amorphous In-Ga oxide (In:Ga = 1:2), In atom (bonded to 5 O; 3.84 Å from the defect) at an O vacancy (charge +2; the missing O was bonded to 1 In and 2 Ga; nearest metals In at 2.1 Å, Ga at 2.2 Å, Ga at 2.4 Å, Ga at 3.0 Å and Ga at 3.7 Å) by LAK on r²SCAN geometries (remark: such values missed their lab check, which had only other elements; a learned potential made the glass; includes a lasting rearrangement of the glass) => quadrupole coupling C_Q of ¹¹⁵In 183 MHz
amorphous InZnO_x (In/Zn = 2/1), In atom (neighbours O at 2.01, 2.10, 2.11 and 2.13 Å; nearest metal In at 3.19 Å; 2.47 Å from the defect) at an O vacancy (charge +2; the missing O was bonded to 4 In; nearest metals In at 2.3 Å, In at 2.4 Å, In at 2.5 Å, In at 2.8 Å and Zn at 3.4 Å) by HSE06 on r²SCAN geometries (remark: such values missed their lab check, which had only other elements; a learned potential made the glass) => quadrupole coupling C_Q of ¹¹⁵In -244 MHz, field-gradient asymmetry η 0.88